Simulation summary

compound & space group & case & functional & result & experiment \\
\hline
ordered CdTe$_{0.25}$S$_{0.75}$ & I$\bar{4}$2m, No. 121 & - & r2SCAN & total magnetic moment per atom 0.0 μB/atom & - \\
Bi16Mg7ScO48 & Fmmm & (111) surface & r2SCAN & surface energy 1.3 J/m2 & - \\
NaSb(PO4)2 & R-3 & - & r2SCAN & ion-clamped dielectric constant (r²SCAN) 2.86 & - \\
SbSi$_3$Te$_6$ & P2$_1$/m, No. 11 & - & r2SCAN+rVV10 & total magnetic moment per atom 0.0 μB/atom & - \\
rock-salt ScBi & Fm$\bar{3}$m, No. 225 & He interstitial & r2SCAN & net cell magnetic moment change ΔM for one added He atom 0.00 Bohr magnetons & - \\
CdAlSbSe & I212121 & - & r2SCAN & cell volume per atom 29 A^3/atom & - \\
Bi$_{15}$V$_{16}$AsO$_{64}$ & I$\bar{4}$m2, No. 119 & - & r2SCAN & density 6.16 g cm⁻³; decomposition energy (negative if stable) 22 meV per atom; atomization energy per atom 5.14 eV per atom & - \\
anti-CdI2-type Ti2O & P-3m1 & (0001) surface & r2SCAN & surface energy 1.8 J/m2 & - \\
Y$_2$Cu$_2$Ag(061) slab & Cmmm, No. 65 & - & r2SCAN & work function Φ 3.4 eV & - \\
AgIn$_2$I$_3$ & Pnma, No. 62 & - & r2SCAN & total magnetic moment per atom 0.0 μB/atom & - \\
Y3NiSi3 & Imm2 & - & r2SCAN & bulk modulus B$_0$ 96 GPa & - \\
Ba$_2$Bi$_3$ & Immm, No. 71 & - & r2SCAN & density 7.61 g cm⁻³; decomposition energy (negative if stable) -10 meV per atom; atomization energy per atom 3.12 eV per atom; total DOS at the Fermi energy 0.46 per eV per atom & - \\
Gd$_3$Mg$_3$In$_2$Pb(11$\bar{2}$1) slab & P$\bar{6}$2m, No. 189 & - & RPBE & hydrogen adsorption energy calculated with the RPBE functional -0.77 eV; ΔE$_{ads}$(OH) at the RPBE level -2.15 eV; RPBE adsorption energy of H relative to that of OH 1.38 eV & - \\
Cd$_2$Mn$_3$O$_8$(100) slab & C2/m, No. 12 & - & r2SCAN & energy of adsorption E$_{ad}$ of H bound to an anion -0.34 eV & - \\
TaSb3O7 & P21 & - & r2SCAN & cell volume per atom 16 A^3/atom & - \\
Ca$_4$Al$_6$O$_{12}$Te & I$\bar{4}$3m, No. 217 & - & G₀W₀@r2SCAN (with r2SCAN's spin-orbit coupling added) & theoretical E$_g$^dir (G0W0+SOC) 5.30 eV; theoretical minimum direct gap minus fundamental gap from G0W0 with spin-orbit coupling 0.00 eV & - \\
SrInAlSe$_4$ & P4/nbm, No. 125 & - & r2SCAN+rVV10 & minimum interband spacing to the next-higher band over near-edge electron states 2.08 eV; smallest principal value of the conduction-band effective mass tensor 0.17 m0; heaviest principal electron mass 0.42 m0; abs(E$_c$↑ − E$_c$↓) 0.00 eV; interband spacing to the next-higher band at the electron band edge 2.27 eV; minimum VB1–VB2 splitting over states near the VBM 0.00 eV & - \\
Y$_3$Mg$_2$CrS$_8$ & R$\bar{3}$m, No. 166 & - & r2SCAN & enthalpy of formation -1.9 eV per atom & - \\
CaNi$_2$Hg & Pmma, No. 51 & - & r2SCAN & cell volume per atom 18 A^3/atom & - \\
Nb$_4$VSe$_8$ & P6$_3$/mmc, No. 194 & - & r2SCAN & shear modulus of elasticity 55 GPa; Young's modulus 131 GPa & - \\
NaDyS$_2$ & R$\bar{3}$m, No. 166 & - & r2SCAN+rVV10 & enthalpy of formation -2.2 eV per atom & - \\
BaLa$_2$MgO$_5$ & Immm, No. 71 & - & r2SCAN & theoretical band gap 3.0 eV & - \\
Cu2Mn3O8 & C2/m & - & r2SCAN & density 5.37 g cm⁻³; decomposition energy (negative if stable) 17 meV per atom; atomization energy per atom 4.70 eV per atom & density 5.23 g/cm³ (monoclinic, single crystal, directly measured density, not X-ray) \\
Cd5ZnO6 & C2/m & - & r2SCAN & ion-clamped dielectric constant (r²SCAN) 5.73 & - \\